First-principles data

r²SCAN+U run on K₂FeF₇ (#139) finished: formation energy from the elements = -2.3 eV atom⁻¹
DFT-r2SCAN run on LaReC₂ (#62) finished: mass density = 9.66 g/cc, cohesion energy = 6.75 eV atom⁻¹, Fermi-level density of states = 0.37 per eV per atom
DFT-r2SCAN run on Co₅Ga₄Ge₃ (#166) finished: magnetic moment = 0.0 Bohr magnetons per atom
r²SCAN+rVV10 run on K₂BaSnS₄ (#121) finished: mass density = 3.08 g/cc, cohesion energy = 3.85 eV atom⁻¹ [lab value: K2BaSnS4 (trigonal): density = 3.295 g/cm³ (153 K, calculated from the unit cell, X-ray)]